clean Y₂O₃(111) slab with the bixbyite structure, top Y atom (originally bonded to 5 O) carrying 3 Cl and 1 N2H4 (the surface has 3 H on its O atoms), 1.94 nm² cell by r2SCAN+rVV10 (remark: a state may be metastable) → Bader charge q of the yttrium atom 2.15 e, net Bader charge of all ligands -2.38 e, outward shift of the Y atom 0.15 Å, minimum Y-surface bond length 2.07 Å, CN of Y to the surface (remaining bonds, excluding ligands) 3
α-tellurium dioxide [P4₁2₁2], Y_Te center by r2SCAN → Bader charge of the Y atom in charge state +1 2.34 e